Simulation summary

ilmenite CoTiO3(0001) surface by RPBE => RPBE Ead(CO) -0.46 eV
ErAgPb [P-62m] by RPBE => RPBE Ead(CO) -1.02 eV
Pd2BiTe(10-10) surface [P-6m2] by RPBE => RPBE Ead(CO) -0.68 eV, RPBE Ead(COOH) 0.26 eV, DFT-RPBE adsorption energy of CO relative to that of COOH -0.94 eV
TbNiZn(0001) surface [P-62m] by RPBE => RPBE Ead(CO) -2.04 eV
SrMo5O8 [P21/c], (010) surface by RPBE => RPBE Ead(CO) -0.37 eV
In3Te(0 0 1) surface [Imma] by RPBE (remark: relaxed again to a c axis 7% longer than its try's) => RPBE Ead(CO) -0.01 eV, RPBE Ead(COOH) 0.25 eV, DFT-RPBE adsorption energy of CO relative to that of COOH -0.26 eV
Bi5S7(0 0 1) surface [C2/m] by RPBE (remark: relaxed again to a c axis 9% longer than its try's) => RPBE Ead(CO) -0.05 eV
LuMnRu [Imma], (211) surface, slab: large by RPBE => RPBE Ead(CO) -2.197 eV
SrInBi2(1 1 1) surface [P4/mmm] by RPBE (remark: relaxed again to a volume 9% larger than its try's) => RPBE Ead(CO) -0.24 eV
Ni7InAs2(1 0 0) surface [I4/mmm] by RPBE => RPBE Ead(CO) -1.60 eV
HfTa2C3(0 1 0) surface [Immm] by RPBE => RPBE Ead(CO) -0.58 eV
Ti2Ta3Mo4(1 1 0) surface [I4/mmm], slab: large by RPBE => RPBE Ead(CO) -2.359 eV